S diffusion along the coherent interface of Ir(111) with Ru(0001), domain matching at 1:1 surface unit cells, 0° twist, Ru carrying strains of 0.5% and 0.5% by r2SCAN meta-GGA (remark: this method missed its lab check; an idealized interface) -> relative energy of substitutional S, referenced to the most stable S state there 0.00 eV, excess energy of the S_Ir–V_Ir defect complex over the most favorable S state there 0.84 eV, S interstitial(cy) energy relative to the S ground-state configuration there 2.01 eV